Calculated properties

| crystal | system | method | remark | switching barrier [meV per 4-atom cell] |
|---|---|---|---|---|
| monolayer of SnS-type SnSiTe2 whose upper sublayer holds Si and Te and whose lower sublayer holds Sn and Te | homogeneous polarization reversal with the lattice held fixed | r2SCAN+rVV10 | not checked against measurements | 184.04 |
| monolayer of SnS-type PbGeTe2 whose upper sublayer holds Ge and Te and whose lower sublayer holds Pb and Te | homogeneous polarization reversal with the lattice held fixed | GGA-PBEsol | not checked against measurements | 29.79 |